First-principles data

At the DFT-PBEsol level, MnTe (space group Cmc2_1, No. 36) (biaxial ε∥ = +1.2%, (100) plane) shows a longest Te–neighbour distance in the first coordination sphere of 2.674 angstrom and a strain perpendicular to the (100) plane of -1.375 %.
According to DFT-PBEsol, Al3NPAs (space group Imm2, No. 44) has an E_form of -0.6 eV/atom.
At the DFT-PBEsol level, Sr2Y2CuAgSe6 (space group Amm2, No. 38) (remark: without LO-TO splitting) shows a highest Γ-point phonon frequency of 199 cm⁻¹.
According to PET-MAD-S 1.6 (machine-learned potential), Pb2SiGe2C (space group P3m1, No. 156) has a Voigt–Reuss–Hill shear modulus of 29.74 GPa, a Young's modulus (Voigt–Reuss–Hill average) of 77.17 GPa, a C11 of 102.3 GPa, a C12 of 39.56 GPa, a C13 of 42.34 GPa and a C33 of 120.5 GPa.
According to PET-OMat-S+D3(BJ) (machine-learned potential), post-perovskite MgSiO3 ([010] axis strained uniaxially by -1%) has a mean κ_lat (T = 300 K) of 18.75 W/m-K and a κl,avg (300 K, no isotope scattering) of 19.10 W/m-K. In experiments on unstrained MgSiO3 (enstatite, Pbca), the thermal conductivity is 4.34 W/(m K) (293 K).
According to PET-OMat-S (machine-learned potential), Heusler HfPd2Sn (space group Fm-3m, No. 225) has an E_form of -0.7 eV/atom.
According to HISS, Y2AlN3 (space group Immm, No. 71) (biaxial ε∥ = +0.8%, (010) plane) has a theoretical minimum vertical band gap of 2.911 eV.
According to DFT-PBEsol, Fe2InB2 (space group Cmmm, No. 65) (remark: not the ground state) has a net magnetization of 0.4 μ_B/atom.
According to DFT-PBEsol, LaYRhCu (space group Amm2, No. 38) has a lowest zone-centre optic mode frequency (negative when imaginary) of 70.76 cm⁻¹.
At the PBEsol+DMFT level, KLi3TiS4 (space group P-43m, No. 215) shows a max. long-lived d moment (PM state) of 0.000 μ_B and a maximum instantaneous local moment of a d shell of 1.495 μ_B.
According to vdW-DF-cx, P2Te2S (space group R-3m) (remark: doubtful: it includes the strain energy of another functional's geometry) has an E_form of 0.0 eV/atom.
According to EAM (force field), W4Ag (space group I4/m) has a lowest zone-centre optic mode frequency (negative when imaginary) of 121.8 cm⁻¹.
According to DFT-PBEsol, AuAg2In (space group I4/mmm) (remark: without LO-TO splitting) has a highest Γ-point phonon frequency of 153 cm⁻¹.
At the DFT-r2SCAN level, NaLiCdI4 (space group P2/m, No. 10) shows an electron effective mass m* of 0.50 m₀.
According to DFT-r2SCAN, HgPb3Se4 (space group P-43m) has a calculated density of 6.339 g cm⁻³, an average nearest-neighbor distance ⟨dNN⟩ of 2.804 angstrom, a unit cell dimension a of 6.680 angstrom, an average distance from Hg to its 4 nearest neighbors of 2.711 angstrom and an average distance from Pb to its 4 nearest neighbors of 2.958 angstrom.
According to LMBJ, AlSiS3 (space group C2/m) has an electron effective mass m* of 0.48 m₀.
According to DFT-PBEsol, Sc2CS (space group R3m, No. 160) has a lowest zone-centre optic mode frequency (negative when imaginary) of 213.3 cm⁻¹.
According to DFT-PBEsol, SrAg2O2 (space group I4_1/amd, No. 141) (remark: doubtful: two programs disagree under PBEsol) has a lowest zone-centre optic mode frequency (negative when imaginary) of 30.85 cm⁻¹.
According to PET-OMAD-S (machine-learned potential), HgZnSn2As4 (space group I-4, No. 82) has a Voigt–Reuss–Hill shear modulus of 24.86 GPa, a Young's modulus (Voigt–Reuss–Hill average) of 64.94 GPa, a C11 of 76.35 GPa, a C12 of 45.76 GPa, a C13 of 45.11 GPa and a C33 of 77.29 GPa.
At the DFT-PBEsol level, YNiSi (space group P4/nmm, No. 129) shows a bulk elastic modulus of 105 GPa.
According to BEEF-vdW, Hf2ZrTe5Se (space group Cm, No. 8) has an E_form of -0.9 eV/atom.
According to DFT (LDA), BaMg2SeS2 (space group Immm) has a theoretical minimum vertical band gap of 1.543 eV.
According to DFT-PBEsol, LaNbS4 (space group P2/c, No. 13) has a Voigt–Reuss–Hill shear modulus of 25.60 GPa, a Young's modulus (Voigt–Reuss–Hill average) of 68.64 GPa, a Poisson's ratio νH in the Hill approximation of 0.341, an aggregate compressional wave velocity VP of 4.916 km s⁻¹ and a transverse elastic wave velocity in the polycrystal of 2.416 km s⁻¹.
At the DFT-HSE06 level, Li2CdSnBr6 (space group R3, No. 146) (biaxial ε∥ = +1.5%, (10-10) plane) shows a theoretical minimum vertical band gap of 3.486 eV, an E(ε) − E(0) of 1.418 meV atom⁻¹ and a mean biaxial stress (tension positive) of 0.535 GPa.